Simulation summary

Within r2SCAN, Ca1 Rh2 Sb2 [P4/nmm] is found to have a net moment of 0.00 μB per atom.
Within r²SCAN+U+rVV10, CsKV2Cl8 [R-3] is found to have a net moment of 0.33 μB per atom.
Ag1 Mn1 Zn2 [Fm-3m] was studied in r2SCAN, where its net moment equals 0.99 μB per atom.
B6 Mn5 [Cmmm] was studied in r2SCAN, where its net moment equals 1.03 μB per atom.
Within r2SCAN, Co7 Ge6 Sc4 [Im-3m] is found to have a net moment of 0.00 μB per atom.
Cu1 F6 Pd1 Sr1 [C2] was studied in r²SCAN+U, where its net moment equals 0.33 μB per atom.
Cs1 Cu1 Pu2 S4 [Cmcm] was studied in r2SCAN, where its net moment equals 1.25 μB per atom.
Cu12 Rh5 Sr2 [R-3m] was studied in r2SCAN, where its net moment equals 0.04 μB per atom.
TiPtIn [P-62m] was studied in r2SCAN, where its net moment equals 0.00 μB per atom.
Within r2SCAN, Co1 P1 Ru1 [Pnma] is found to have a net moment of 0.55 μB per atom.
Fe1 Ti6 Zn2 [P-62m] was studied in r2SCAN, where its net moment equals 0.00 μB per atom.
Within r2SCAN, Ac1 Ce2 La1 N4 [P2/m] is found to have a net moment of 0.00 μB per atom.